Computed values

Hf2TeSe [Pc]; N12-SX (remark: doubtful: it includes the strain energy of another functional's geometry); E$_{mix}$ (ref. HfSe and HfTe, both I41md): 70.27 meV per atom
Hf4Te3Se [C2]; optB88-vdW (remark: doubtful: it includes the strain energy of another functional's geometry); E$_{mix}$ (ref. HfSe and HfTe, both I41md): 34.07 meV per atom